DFT results

At the r2SCAN+U level, WCuBa2O6 [I4/mmm, No. 139] shows a calculated least direct gap of 2.19 eV and a calculated band gap with spin-orbit coupling of 2.05 eV.
According to r2SCANh, La2GaN3 [C2/c] has a calculated least direct gap of 2.79 eV, a calculated band gap with spin-orbit coupling of 2.66 eV, a density of 6.95 g/cm³ and an energy above competing phases of -23 meV/atom. Experimentally, La2GaN3 (phase not stated) has a density of 6.97 g/cm³ (167 K, calculated from X-ray cell).
At the DFT-HSE06 level, GeTa8TeO25 [I-4, No. 82] shows a calculated least direct gap of 3.89 eV, a density of 7.30 g/cm³ and an energy above competing phases of -4 meV/atom.
According to DFT-HSE06, Al2GeSe [P-4m2, No. 115] has a calculated least direct gap of 1.24 eV and a calculated band gap with spin-orbit coupling of 1.10 eV.
At the DFT-HSE06 level, VMg3S4 [R-3m, No. 166] shows a calculated least direct gap of 3.16 eV.
At the DFT-r2SCAN level, Zn5Ba2O7 [Cmc21, No. 36] shows a calculated least direct gap of 2.31 eV.
According to DFT-HSE06, SnCs2SiTe4 [P21/c, No. 14] has a calculated least direct gap of 2.01 eV.
According to DFT-HSE06, Al2NiDy2Ca2Sr2O11 [C2/m, No. 12] (remark: 4f levels left out) has a calculated least direct gap of 4.48 eV.
According to DFT-HSE06, NaGeB6 [Cmce, No. 64] has a calculated least direct gap of 3.37 eV.
According to DFT-HSE06, GeAs2Te4 [R-3m] has a calculated least direct gap of 0.72 eV.
According to DFT-HSE06, Pd3ZnO7 [P-1, No. 2] has a calculated least direct gap of 2.46 eV.
At the DFT-HSE06 level, YPr3N4 [I-43m, No. 217] (remark: 4f levels left out) shows a calculated least direct gap of 0.62 eV.
At the DFT-HSE06 level, KGeSb [P63mc] shows a calculated least direct gap of 0.83 eV.
At the DFT-HSE06 level, Sn2CaSrO6 [R-3, No. 148] shows a calculated least direct gap of 4.81 eV, a density of 5.47 g/cm³ and an energy above competing phases of 30 meV/atom.
According to DFT-HSE06, CsGaSe2 [C2/c] has a calculated least direct gap of 3.49 eV, a density of 4.15 g/cm³ and an energy above competing phases of -43 meV/atom.
At the DFT-HSE06 level, RbCuSe [P-6m2] shows a calculated least direct gap of 1.37 eV.